DFT results

Crystal  Symmetry  System  Theory  Calculated band gap [eV]  experimental value
Al2Si2O7  C2/c  (001) surface, 13.2 Å film  DFT-PBE  4.8  -
aluminum(001)  -  8.0 Å thick film  DFT (LDA)  0.0  bulk Al (Fm-3m): band gap 0 eV (a metal, no gap)
C  Fd-3m  -  HSE06@PBE  5.2  band gap 5.4 eV (diamond, 300 K)
Zn2SO  P4/mmm  (110) surface, 9.5 Å film  revPBE  0.9  ZnO0.5S0.5 (alloy): band gap 2.6 eV (films by pulsed laser deposition and ALD)